First-principles data

PBEsol run on Ni2ZnAl2 [P-3m1], neutral aluminum vacancy (VAl), 30-site supercell finished: mean density of states in a window of roughly ±0.4 eV centred on E_F = 0.470 states/eV per atom
r2SCAN+SOC run on TiNbW4N6 [Pmm2], neutral tungsten vacancy (VW) (site 1 of 2), 48-atom simulation cell, with respect to the elemental phases finished: ΔE_f = -2.01 eV
r2SCAN+D3(BJ)-ATM run on Ti2Mo2S7Te [P3m1], neutral Mo-on-Ti antisite (6-fold site), 36-atom cell (remark: doubtful) finished: total spin moment m_s of the cell = 4.405 Bohr magnetons
PBEsol run on CeRuAsO [P4/nmm], (100) facet, 6.1 Å thin film finished: mean density of states in a window of roughly ±0.2 eV centred on E_F = 1.910 states/eV per atom, spin polarization P close to the Fermi level = 70.21 %, maximum local spin moment = 0.489 Bohr magnetons
optPBE-vdW run on BaPd2Ga [Pmmn] (remark: doubtful: it includes the strain energy of another functional's geometry) finished: enthalpy of formation = -0.71 eV per atom
r2SCAN run on Rh2Si [Pnma], (100) facet, 5.4 Å thin film finished: E_vac − E_F = 4.40 eV
r2SCAN run on TaNb3P4 [Cm] finished: average distance from Ta to its 7 nearest neighbors = 2.618 Å, average distance from Nb to its 7 nearest neighbors = 2.620 Å
MS-PBEl run on La2PbGe2 [P4/mbm] finished: volume per atom = 26.9 Å^3/atom
r2SCAN+D3(BJ) run on HfSSe [P1] finished: a = 3.694 Å, b lattice parameter = 7.109 Å, c lattice constant = 14.13 Å
MACE-MPA-0 (machine-learned potential) run on Pt2PdB [Cmcm], (100) facet, 5.1 Å thin film finished: surface energy γ = 1.59 J m-2
HSE06 run on Hf4NbC5 [I4/m], (100) facet, 3.6 Å thin film finished: E_vac − E_F = 3.86 eV
r2SCAN+D3(BJ) run on SiSbTe3 [R-3] finished: conduction-band effective mass = 0.14 m₀
vdW-DF2 run on Ag2PbBr4 [C2/m] finished: hole effective mass m_h* harmonically averaged over directions = 1.745 m₀
PBEsol run on HfFeGe [I4/mmm], (001) facet, 6.6 Å thin film finished: mean density of states in a window of roughly ±0.2 eV centred on E_F = 0.536 states/eV per atom, maximum local spin moment = 0.000 Bohr magnetons
r2SCAN run on Y2NiZn [Fm-3m], (110) surface, 9.7 Å film finished: mean density of states in a window of roughly ±0.2 eV centred on E_F = 0.724 states/eV per atom
r2SCAN run on Cd2Hg3S2Te3 [R3m], (11-20) surface, 4.4 Å film finished: ionization potential (IP) = 5.50 eV